Simulation summary

Within r²SCAN, hexagonal Ti2ZrB6 (space group P6/mmm) is found to have a mean atoms-in-molecules (AIM) charge on Zr of 1.66 e, a mean atoms-in-molecules (AIM) charge on Ti of 1.53 e and a mean atoms-in-molecules (AIM) charge on B of -0.79 e.